Task: estimate the r2SCAN result for a small hole polaron in kesterite Ag2ZnSiSe4 (remark: no self-trapped carrier was found).
Answer: self-trapping energy 0.00 eV

Q: What does r2SCAN with HSE06 band edges give for V(P) in InAlP2 (indium aluminum phosphide) [P-4m2] (under the most favorable growth conditions for the defect)?
A: The E_f(q = -3, EF = E_VBM) is 9.10 eV.